TASK predicts that interstitial hydrogen near the interface between amorphous HfO2 and monolayer WSe2 (5.3 Å into the amorphous HfO2 from interface 1, bonded to 1 O at charge +1, bonded to 3 Hf at charge -1) (remark: one site in one model; its depth differs with its charge; the same calculation in HSE06 missed its lab check) has a (+1/-1) charge transition level above the VBM of monolayer WSe2 of 1.32 eV.